DFT results

* Mg-substituted C54-TiSi2(111) (Si-terminated, one Si → Mg, site depth 4.4 Å), lattice parameters a < b < c: RPBE on rescaled rev-vdW-DF2 geometries (remark: the same calculation in rev-vdW-DF2 missed its lab check on pure metals; the clean surface is partly reconstructed) E_f(Mg_Si) with respect to solid Mg and Si 1.35 eV
* Pt_Si defect 4.9 Å beneath the Ni/Si-terminated (111) surface of NiSi, indexed with b < a < c: rev-vdW-DF2 (remark: this method missed its lab check on pure metals) E_f(Pt_Si) with respect to solid Pt and Si 1.40 eV
* W_Sc defect 4.9 Å beneath the Al/Sc-terminated (111) surface of Al3Sc: RPBE on rescaled rev-vdW-DF2 geometries (remark: the same calculation in rev-vdW-DF2 missed its lab check on pure metals) E_f(W_Sc) with respect to solid W and Sc 1.92 eV
* single O-for-Rh substitution 3.3 Å deep in Si-terminated RhSi(011) (MnP prototype), lattice constants ordered b < a < c, oxygen displaced from the site upon relaxation: rev-vdW-DF2 (remark: this method missed its lab check on pure metals) reaction energy for substituting O for Rh, consuming H2O(g) and releasing H2(g) and Rh(s) 2.40 eV
* substitutional indium impurity on a host site 2.2 Å below the stepped (211) face of rhodium: r2SCAN+rVV10 on rescaled rev-vdW-DF2 geometries (remark: the same calculation in rev-vdW-DF2 missed its lab check on pure metals; the slab may have a lower magnetic state) formation energy of substitutional In at the Rh site relative to InH3(g) − 3/2 H2(g) and Rh(s) -2.71 eV, energy change on moving the impurity to this site from an equivalent site 4.5 Å below the surface -0.43 eV
* I in place of one Pd atom 3.9 Å below the Pd(100) surface: rev-vdW-DF2 (remark: this method missed its lab check on pure metals) E_sub (I from HI(g) − ½H2(g), Pd to Pd(s)) 0.10 eV
* Zn substituting for one Si atom at a depth of 1.9 Å in Si-terminated NbSi2(10-12): BEEF-vdW on rescaled rev-vdW-DF2 geometries (remark: the same calculation in rev-vdW-DF2 missed its lab check on pure metals) E_f(Zn_Si) with respect to solid Zn and Si 1.43 eV, energy change on moving the impurity to this site from an equivalent site 4.1 Å below the surface 0.23 eV
* Sc in place of one Mo atom 5.0 Å below the Si-terminated tetragonal MoSi2(112) surface: BEEF-vdW on rescaled rev-vdW-DF2 geometries (remark: the same calculation in rev-vdW-DF2 missed its lab check on pure metals) E_f(Sc_Mo) with respect to solid Sc and Mo 1.46 eV
* Si-terminated tetragonal WSi₂(112) with one W atom 5.1 Å below the surface replaced by Br: rev-vdW-DF2 (remark: this method missed its lab check on pure metals; metastable, as a structure with a displaced host atom lies lower) E_sub (Br from HBr(g) − ½H2(g), W to W(s)) 6.57 eV
* Br substituting for one Al atom at a depth of 5.8 Å in Al-terminated RuAl(100): rev-vdW-DF2 (remark: this method missed its lab check on pure metals) E_sub (Br from HBr(g) − ½H2(g), Al to Al(s)) 4.32 eV
* Ru(10-10) slab with a single Hf-for-Ru substitution at 0.7 Å depth: rev-vdW-DF2 (remark: this method missed its lab check on pure metals) E_f(Hf_Ru) with respect to solid Hf and Ru -1.59 eV, energy change on moving the impurity to this site from an equivalent site 4.6 Å below the surface -0.87 eV
* substitutional Al on the Ti site in amorphous TiB2, arithmetic mean over sites: RPBE on r2SCAN geometries (remark: not checked against measurements; a learned potential made the glass) substitutional defect formation energy (bulk Al and bulk Ti reservoirs) 1.87 eV
* substitutional aluminum impurity on a host site 4.6 Å below the stepped (211) face of iridium: rev-vdW-DF2 (remark: this method missed its lab check on pure metals) E_f(Al_Ir) with respect to solid Al and Ir -1.27 eV
* Ru in place of one Mo atom 4.4 Å below the Mo(110) surface: r2SCAN+rVV10 on rescaled rev-vdW-DF2 geometries (remark: the same calculation in rev-vdW-DF2 missed its lab check on pure metals) E_f(Ru_Mo) with respect to solid Ru and Mo 0.62 eV
* single N impurity on a subsurface Ni site 2.0 Å deep in ferromagnetic Ni(111), structural relaxation displaces nitrogen from the site: RPBE on rescaled rev-vdW-DF2 geometries (remark: the same calculation in rev-vdW-DF2 missed its lab check on pure metals) substitution energy ΔE_sub (N source: NH3 gas minus 3/2 H2, Ni sink: bulk ferromagnetic Ni) 2.52 eV, energy change on moving the impurity to this site from an equivalent site 4.0 Å below the surface -0.46 eV
* Hf substituting for one Si atom at a depth of 1.5 Å in Si-terminated CoSi2(111): r2SCAN+rVV10 on rescaled rev-vdW-DF2 geometries (remark: the same calculation in rev-vdW-DF2 missed its lab check on pure metals; the thin clean slab is slightly more stable with its upper planes slid) E_f(Hf_Si) with respect to solid Hf and Si 0.47 eV, energy change on moving the impurity to this site from an equivalent site 6.1 Å below the surface -0.12 eV
* C in place of one Ti atom 0.2 Å below the TiN(100) surface, C relaxes off the site: BEEF-vdW on rescaled rev-vdW-DF2 geometries (remark: the same calculation in rev-vdW-DF2 missed its lab check on pure metals; a host atom moved far off its site) substitution energy of C for Ti (C referenced to gas-phase CH4 minus 2 H2, Ti to solid Ti) 5.99 eV
* Br in place of one Mo atom 0.6 Å below the Si-terminated Mo3Si(110) surface, Br relaxes off the site: rev-vdW-DF2 (remark: this method missed its lab check on pure metals; metastable, as the impurity lies lower away from the site) E_sub (Br from HBr(g) − ½H2(g), Mo to Mo(s)) 0.94 eV, energy change on moving the impurity to this site from an equivalent site 4.1 Å below the surface -3.55 eV
* O in place of one Pt atom 2.3 Å below the Pt(111) surface, O relaxes off the site: RPBE on rescaled rev-vdW-DF2 geometries (remark: the same calculation in rev-vdW-DF2 missed its lab check on pure metals; metastable, as the impurity lies over 1 eV lower away from the site) reaction energy for substituting O for Pt, consuming H2O(g) and releasing H2(g) and Pt(s) 3.50 eV, energy change on moving the impurity to this site from an equivalent site 4.6 Å below the surface -0.10 eV
* Cu(100) slab with a single S-for-Cu substitution at 1.8 Å depth: rev-vdW-DF2 (remark: this method missed its lab check on pure metals; metastable, as the impurity lies over 1 eV lower away from the site) reaction energy for substituting S for Cu, consuming H2S(g) and releasing H2(g) and Cu(s) 0.63 eV, energy change on moving the impurity to this site from an equivalent site 5.4 Å below the surface 0.14 eV
* substitutional Ge on the Ru site in amorphous Ru50Ta50, arithmetic mean over sites: RPBE on r2SCAN geometries (remark: not checked against measurements; a learned potential made the glass; only 2 sites gave a value) substitutional defect formation energy (bulk Ge and bulk Ru reservoirs) -0.27 eV
* CsCl-type RuSi(110) slab with one Cl-for-Si substitution 4.2 Å below its Ru/Si-terminated surface: r2SCAN+rVV10 on rescaled rev-vdW-DF2 geometries (remark: the same calculation in rev-vdW-DF2 missed its lab check on pure metals) E_sub (Cl from HCl(g) − ½H2(g), Si to Si(s)) 5.34 eV
* Ge_Ir in IrSi(011) (Si-terminated, site depth 0.8 Å), lattice constants ordered b < a < c, germanium displaced from the site upon relaxation: rev-vdW-DF2 (remark: this method missed its lab check on pure metals; metastable, as the impurity lies lower away from the site) E_f(Ge_Ir) with respect to solid Ge and Ir 0.65 eV
* W in place of one Si atom 0.6 Å below the Co/Si-terminated CoSi(100) surface: BEEF-vdW on rescaled rev-vdW-DF2 geometries (remark: the same calculation in rev-vdW-DF2 missed its lab check on pure metals; the clean slab may be magnetic) E_f(W_Si) with respect to solid W and Si 1.79 eV